First-principles data

According to DFT-HSE06, an Ag2In3Bi(110) slab [Fmm2] (9.9 Å slab) has an electronic DOS in a window of about ±0.2 eV centered on the Fermi energy of 0.289 states/eV per atom.
According to HSE12s, a NbMoSi(001) slab [Pnma] (4.0 Å slab) has an electronic DOS in a window of about ±0.2 eV centered on the Fermi energy of 0.759 states/eV per atom.
At the DFT-r2SCAN level, a film with its surfaces parallel to the (010) planes of indium bismuthide (InBi) (thickness t ≈ 8 Å (ordered-cell indices), Tl substitution at the outermost In sites) (remark: doubtful) shows an electronic DOS in a window of about ±0.2 eV centered on the Fermi energy of 0.553 states/eV per atom.
At the DFT-r2SCAN level, a RhPdAgIn(110) slab [F-43m] (4.5 Å slab) shows an electronic DOS in a window of about ±0.2 eV centered on the Fermi energy of 0.539 states/eV per atom.
According to DFT (LDA), an ordered Sn0.25Ge0.75(11-20) slab [R-3] (15.5 Å slab) has an electronic DOS in a window of about ±0.2 eV centered on the Fermi energy of 0.328 states/eV per atom.
According to DFT-HSE06, a TiMoSi(10-10) slab [P-62m] (5.9 Å slab) has an electronic DOS in a window of about ±0.2 eV centered on the Fermi energy of 0.570 states/eV per atom.
According to HSEsol, a LaGa3(001) slab [C2/m] (13.9 Å slab) has an electronic DOS in a window of about ±0.2 eV centered on the Fermi energy of 0.268 states/eV per atom.
At the DFT-HSE06 level, a (100) film of Sc4SiPS2 (about 10 Å thick, with In for the outermost Sc) (remark: doubtful) shows an electronic DOS in a window of about ±0.2 eV centered on the Fermi energy of 0.157 states/eV per atom.
According to r2SCAN+SOC, a La2Rh3Zn(10-10) slab [P63/mmc] (9.6 Å slab) has an electronic DOS in a window of about ±0.2 eV centered on the Fermi energy of 0.661 states/eV per atom.
At the DFT-HSE06 level, HfAuAg [P4/nmm] shows an electronic DOS in a window of about ±0.2 eV centered on the Fermi energy of 0.417 states/eV per atom.
At the DFT-r2SCAN level, SrAu6Si [R-3m] shows an electronic DOS in a window of about ±0.2 eV centered on the Fermi energy of 0.329 states/eV per atom.
At the GAM level, a Co4Pt4Ni(100) slab [I4/mmm] (7.9 Å slab) shows an electronic DOS in a window of about ±0.2 eV centered on the Fermi energy of 1.183 states/eV per atom, a spin polarisation near the Fermi level of -77.33 % and a maximum atom-resolved spin moment of 2.091 μ_B.
At the DFT-HSE06 level, a ZrCuGe(001) slab [Pnma] (14.6 Å slab) shows an electronic DOS in a window of about ±0.2 eV centered on the Fermi energy of 0.416 states/eV per atom.
According to DFT-HSE06, a film with its surfaces parallel to the (10-10) planes of ordered TaW4.5Mo0.5 (~8 Å slab cut parallel to {211} of the cubic parent structure, with Co occupying the outermost W sites) has an electronic DOS in a window of about ±0.2 eV centered on the Fermi energy of 0.411 states/eV per atom, a spin polarisation near the Fermi level of -0.67 % and a maximum atom-resolved spin moment of 2.083 μ_B.
At the BLYP level, a post-perovskite calcium iridate(110) slab (9.0 Å slab) (remark: doubtful) shows an electronic DOS in a window of about ±0.2 eV centered on the Fermi energy of 0.488 states/eV per atom and a maximum atom-resolved spin moment of 0.000 μ_B.
According to DFT-r2SCAN, a FePt5Zn4(110) slab [P4/mmm] (6.0 Å slab) (remark: doubtful) has an electronic DOS in a window of about ±0.2 eV centered on the Fermi energy of 0.345 states/eV per atom and a spin polarisation near the Fermi level of -41.10 %.
At the DFT-HSE06 level, the (100) surface of Zr5FePt2 [Pbam] (3.6 Å film) shows an electronic DOS in a window of about ±0.2 eV centered on the Fermi energy of 0.516 states/eV per atom.
According to DFT-PBEsol, V8Au [I4/mmm] has an electronic DOS in a window of about ±0.2 eV centered on the Fermi energy of 0.988 states/eV per atom.
At the HSE12s level, a NbAuAl(11-20) slab [P-6m2] (10.9 Å slab) shows an electronic DOS in a window of about ±0.2 eV centered on the Fermi energy of 0.389 states/eV per atom.
According to r2SCAN+SOC, the (001) surface of TaPt4 [I4/m] (11.7 Å film) has an electronic DOS in a window of about ±0.2 eV centered on the Fermi energy of 0.703 states/eV per atom.
At the MS-B86bl level, a Mo3CoNi2Si3(010) slab [Imm2] (6.1 Å slab) shows an electronic DOS in a window of about ±0.2 eV centered on the Fermi energy of 0.660 states/eV per atom.
At the DFT-HSE06 level, CaMg5La4 [P4/mmm] shows an electronic DOS in a window of about ±0.2 eV centered on the Fermi energy of 0.782 states/eV per atom.
At the DFT-PBEsol level, a Ta2Ru3IrAl2(110) slab [P4mm] (6.5 Å slab) shows an electronic DOS in a window of about ±0.2 eV centered on the Fermi energy of 0.631 states/eV per atom.
At the DFT-HSE06 level, a (100) film of Ti2Pt (about 8 Å thick) shows an electronic DOS in a window of about ±0.2 eV centered on the Fermi energy of 0.673 states/eV per atom.